- α-quartz SiO2 [P3221], Ge on Si's site next to interstitial O, charge +1, spin 1/2, about C1 symmetry, nucleus: O with 1 O at 1.31 Å and 1 Ge at 1.93 Å, part of the defect and with the most spin: DFT-HSE06 ¹⁷O isotropic hyperfine coupling constant -47.7 MHz, anisotropic ¹⁷O hyperfine coupling constant b (A∥ = a + 2b) -90.4 MHz, Voronoi spin population of the atom 0.505 electrons, s-orbital spin population in the atom's PAW sphere 0.009 electrons, integrated p spin density inside the atomic PAW sphere 0.424 electrons